## ZrC(100) with a NbC(100) overlayer
r2SCAN+rVV10 results
work of separation: 1.73 J/m²
shortest distance across: 1.38 Å
contact potential: -0.400 eV